According to ωB97M-V//ωB97X-D3(BJ), the gas-phase reaction e + Bi(OH)3 → OH⁺ + Bi(OH)2 + 2e (remark: not checked against measurements) has a thermochemical threshold energy at 0 K of 16.33 eV.
According to r²SCAN-D4//ωB97X-D3(BJ), the gas-phase dissociative electron attachment e⁻ + RhCl(PF3) → Rh(PF3)⁻ + Cl (remark: not checked against measurements; a ground state's spin is unsure) has a thermochemical threshold energy at 0 K of 1.91 eV.